Calculated properties

rev-vdW-DF2 run on elementary step N2H4* + O* ⟶ NH2NH* + OH* on O-precovered Ru(10-15) at 8.9 O per nm², periodic surface cell of 1.35 square nanometres (remark: this method missed its lab check on clean surfaces' barriers; the layer rearranges into a higher form than its reference, and a lower one may exist; the search may have missed a lower arrangement of the layer) finished: activation energy relative to the separately adsorbed reactants = 0.46 eV, reverse barrier referenced to the products adsorbed separately = 0.49 eV, transition-state energy relative to that on the clean surface, both referenced to the gas phase = 0.91 eV
optB88-vdW//rev-vdW-DF2 run on elementary step RhCl(CO)2* + Al* ⟶ Rh(CO)2* + AlCl* on Al-precovered Rh(211) at 5.6 Al per nm², periodic surface cell of 1.07 square nanometres (remark: the same calculation in rev-vdW-DF2 missed its lab check on clean surfaces' barriers; a ligand is bound by another atom than usual; an adsorbed state may be short-lived; it may split as it lands) finished: activation energy relative to the separately adsorbed reactants = 0.19 eV
rev-vdW-DF2 run on reaction MoCp2Cl2* + BH2* → MoCp2Cl* + BH2Cl* on Mo(110) (remark: this method missed its lab check; further bonds break past the saddle) finished: activation energy relative to the separately adsorbed reactants = 1.00 eV
optB88-vdW//rev-vdW-DF2 run on surface reaction of adsorbed Al(CH3)2ClI with adsorbed Cu, giving adsorbed Al(CH3)ClI and Cu(CH3), on the mixed Al/Cu-terminated (001) face of η2-CuAl with axes ordered b < c < a (remark: the same calculation in rev-vdW-DF2 missed its lab check) finished: activation energy relative to the separately adsorbed reactants = 1.28 eV